DFT results

Crystal, Case, Method, Remark, Result
interstitial O in a-InGaZnO4 at a reduced density of 5.24 g/cm³, "site forming a peroxide in charge state 0, one O bonded to Ga (1.93 Å) and In (2.28 Å), the other to Zn (1.96 Å) and In (2.22 Å)", HSE, "a learned potential made the glass; not checked against measurements, and a related check on crystals missed; a single hole may be bound too weakly; one site in one model; a lower form of another sort isn't counted", (0/-1) defect level below the bottom of the conduction band 0.55 eV; (-1/-2) defect level below the bottom of the conduction band 1.20 eV; acceptor ionization energy (0/-1) 1.87 eV; (-1/-2) defect level above the top of the valence band 1.21 eV
unsupported 8-cation-layer (011) slab cleaved from ferroelectric o-Hf0.5Zr0.5O2 (Pca21), "polar axis c, Hf and Zr in alternate planes, with 2 × (F⁻ added on the positive face and O replaced by F on the negative face) per 37 Å² cell, faces named by its polarization as cut", LDA on r2SCAN+rVV10 geometries, "not checked against measurements; the film left that phase as it relaxed, and what it became depends on the search", "surface excess energy per unit area, averaged over the top and bottom surfaces and referenced to the crystal and free HF and H2O at 0 K 0.680 J m⁻²; excess energy over the bulk monoclinic (P21/c) polymorph and free HF and H2O molecules at 0 K 242.0 meV per cation; vacuum level difference between the polar faces (positive minus negative) 0.00 eV"
gas-phase DEA reaction BHI2 + e⁻ → BI2⁻ + H, -, CCSD(T)//ωB97X-D3(BJ), not checked against measurements, "E_th (thermochemical, 0 K) 2.32 eV"
"amorphous multicomponent oxide with In, Ga and Zn cations in a mole ratio of 1:1:2", "O atom (bonded to 1 Ga and 2 Zn at 1.86 to 2.06 Å), quenched sample no. 3, free of defects", HSE06 on r2SCAN geometries, such values missed their lab check; a learned potential made the glass, ¹⁷O QCC (C_Q) 3.86 MHz